{"compound": "a-InGaZnO4", "system": "O atom (neighbours Ga at 1.81 Å (which has 3 O), Zn at 1.95 Å (4 O), In at 2.08 Å (6 O); 3.07 Å from the defect) at an O vacancy holding one H (charge 0; as H on metal; the missing O was bonded to 2 Ga and 1 Zn; nearest metals Ga at 1.7 Å, Ga at 1.8 Å, Zn at 2.0 Å, Zn at 3.8 Å and In at 3.8 Å)", "method": "HSE06 on r²SCAN geometries", "remark": "not checked against measurements; a learned potential made the glass; it may ionize in a larger cell; this form is never the stable one in HSE06", "isotropic ¹⁷O hyperfine constant a_iso [MHz]": -28.0, "oxygen-17 principal hyperfine parameter A of smallest magnitude [MHz]": -20.1, "¹⁷O hyperfine tensor eigenvalue of second-largest magnitude [MHz]": -20.4, "largest-magnitude principal value of the ¹⁷O hyperfine tensor [MHz]": -43.4}